Computed values

fluorine at the Σ5 (210)[001] symmetric tilt grain boundary in fcc copper, most stable interstitial site, one solute atom per 0.86 nm² / r²SCAN (remark: this method missed its lab check) / energy change on moving the solute from a substitutional site in bulk Cu to the segregation site -0.93 eV